Calculated properties

rhombohedral K₂Sn₂O₃ was studied in r²SCAN (remark: without LO-TO splitting), where its highest phonon wavenumber at q = 0 (without LO–TO splitting) equals 720 cm^-1. Within HSE, SiHCl in Pnma is found to have a calculated minimum direct energy gap of 3.39 eV. BaHfCl₆ in R-3 was studied in r²SCAN, where its mean atomic volume equals 31 Å³ per atom. SrB₂H₆ in R3m was studied in r²SCAN+rVV10, where its mean atomic volume equals 10 Å³ per atom. Within HSE, Al₂CO in Pmc2₁ is found to have a calculated minimum direct energy gap of 3.59 eV. ordered Ba₀.₅Sr₀.₅Ga in Amm2 was studied in r²SCAN, where its ΔH_f equals -0.4 eV/atom. Within HSE, Cs₄NaGaO₄ in I222 is found to have a calculated minimum direct energy gap of 4.07 eV. Experiment gives AuSn2 (ε, Pbca) a formation enthalpy of -42.43 kJ/mol (273 K). AuSn2 in I4/mcm was studied in r²SCAN, where its ΔH_f equals 0.0 eV/atom. Within r²SCAN, for one domain at 0 K, K₄Nb₃SbO₁₂ in R3m is found to have a magnitude of d_33 along [001] of 6.1 pC/N. YInTe₂ in R-3m was studied in LAK, where its calculated minimum direct gap minus fundamental gap with the LAK functional equals 0.84 eV. RbSbSe₂ in C2/c was studied in r²SCAN+rVV10 (remark: without LO-TO splitting), where its highest phonon wavenumber at q = 0 (without LO–TO splitting) equals 223 cm^-1. Within r²SCAN, Li₂Th(CN₂)₃ in P6₃22 is found to have a highest zone-centre vibrational wavenumber excluding the longitudinal-optical (LO) shift of 2236 cm^-1, a position of the strongest Raman peak between 120 and 400 cm⁻¹ of 265 cm^-1, a Raman scattering efficiency of the strongest peak in the 120–400 cm⁻¹ range of 316.8 10⁻⁹ per cm and steradian, a combined scattering efficiency of all Raman peaks from 120 to 400 cm⁻¹ (longitudinal optical phonons omitted) of 681.5 10⁻⁹ per cm and steradian and an area of the dominant Raman band in the 120–400 cm⁻¹ window normalised to the whole-spectrum area of 31 %.